DFT results

Compound & Functional & Sb-N bond length (central atom to ligand) [Å] & Intrinsic atomic orbital (IAO) charge of the central Sb atom [e] & Bader charge of the central Sb atom [e] \\
\hline
gaseous Sb(NMe2)2 & PBE0-D3(BJ) & 2.021 & 0.64 & 1.01 \\